Within GGA-PBEsol, ScAl<sub>3</sub> (space group Pm-3m) (L12 structure, in uniaxial strain normal to (100), lateral lattice held) (remark: not checked against measurements; in r2SCAN an instability sets in before the peak) is found to have a σ<sub>ideal</sub> (uniaxial strain, first true-stress peak) of 18.4 GPa and a nominal tensile strain at the stress maximum of 30 %.